First-principles data

When Li<sub>3</sub>Au<sub>2</sub>In<sub>3</sub>(01-15) surface [#160] is calculated with r²SCAN+rVV10, the surface energy is 0.79 J/m². When Fe<sub>5</sub>SiB<sub>2</sub>(1 0 5) surface [#140] is calculated with r2SCAN, the surface energy is 2.51 J/m².